| Crystal | Symmetry | Case | Method | Calculated maximum gap around the Fermi energy [eV] | Calculated energy gap between occupied and unoccupied states [eV] |
|---|---|---|---|---|---|
| Cd₃ZnSeTe₃ | Pmm2 | S-for-Te substitution (S(Te)) (next to 3 Cd and 1 Zn), substituted fraction x = 1/12 | HSE06 | 1.495 | 1.495 |
| Ca₂LaBiO₆ | R-3 | - | HISS+SOC | 4.678 | 4.678 |